First-principles data

r2SCAN+SOC predicts that the (110) surface of Ge2SbTe4 (C2/m) (7.8 Å film) has a workfunction of 4.83 eV.
WC gives the (10-11) face of trigonal Mg6PtAg2 (P-3m1) (thickness t = 11.0 Å) a workfunction of 2.83 eV.